First-principles data

formula & method & remark & result \\
\hline
ScZn deposited on Ga$_2$AsP(001) & r²SCAN & - & areal energy density of the interface -0.80 J m⁻² \\
InGaAs$_2$(112) [zincblende (110)] on a rhombohedral MoS$_2$(0001) substrate & r2SCAN+rVV10 with HSE06 band edges & - & valence band offset of InGaAs$_2$ with respect to MoS$_2$ 0.57 eV; conduction band offset of InGaAs$_2$ with respect to MoS$_2$ -0.28 eV \\
HfSiO$_4$(100) (zircon type) covered by Hf(0001) & r2SCAN+rVV10 & - & separation between the metal and substrate slabs 1.57 Å \\
Ni(100) on top of PrSF(001) & r2SCAN+rVV10 & - & minimum interfacial distance 2.23 Å; potential step due to the interface dipole 0.19 eV \\
interface between largely disordered Mg and a-Al$_2$O$_3$, with 7 O/nm² at the interface & r²SCAN & a learned potential made the glass; this method failed its lab check & metal gate effective work function 2.992 eV \\
In$_2$AsP–a-Si$_{0.8}$In$_{0.2}$O$_{1.9}$ interface & r²SCAN & a learned potential made the glass; this method failed its lab check & ρ (insulator) 2.867 g/cc; high-frequency dielectric constant of the insulator 2.352 \\
P63/mmc NiAs(10-10) on P212121 BaSiO3(001) & r2SCAN+rVV10 & - & minimum interfacial distance 2.01 Å; potential step due to the interface dipole 1.70 eV \\
MoPt2Si3 on GaAs(110) & r²SCAN & - & areal energy density of the interface 0.97 J m⁻² \\